Simulation summary

When O1 S3 Sr4 (space group Pm-3m) is calculated with LDA, the formation energy is -2.50 eV/atom.
When Sc2NiPd (space group Fm-3m) is calculated with PBEsol, the formation energy is -0.68 eV/atom.
When C1 N2 Ti1 V2 (space group P-6m2) is calculated with PBEsol, the formation energy is -1.03 eV/atom.
When LaAl2Ge2 (space group P-3m1) is calculated with PBEsol, the formation energy is -0.50 eV/atom.
When C1 Si1 Ta2 (space group Pmm2) is calculated with LDA, the formation energy is -0.19 eV/atom.
We ran PBEsol on Al3 B1 P4 (space group P-43m) and found that its formation energy is -0.38 eV/atom.
We ran vdW-DF-cx on RuCoSi (space group F-43m) and found that its formation energy is -0.01 eV/atom.
When GaAl2AsSb2 (space group Cm) is calculated with r2SCAN (remark: doubtful: it includes the strain energy of another functional's geometry), the formation energy is -0.34 eV/atom.
We ran LAK on In2PN (space group R3m) (remark: doubtful: it includes the strain energy of another functional's geometry) and found that its formation energy is -0.11 eV/atom.
We ran MACE-MPA-0 (machine-learned potential) on InGaNAs (space group Pmm2) (remark: doubtful: it relaxed to a cell whose proportions differ from the given one's by over 8%) and found that its formation energy is -0.05 eV/atom.
When C1 Hf1 N1 Nb1 (space group P4/mmm) is calculated with PBEsol, the formation energy is -1.23 eV/atom.
We ran MACE-MPA-0 (machine-learned potential) on Ge2 Ru1 (space group I4/mmm) and found that its formation energy is -0.01 eV/atom.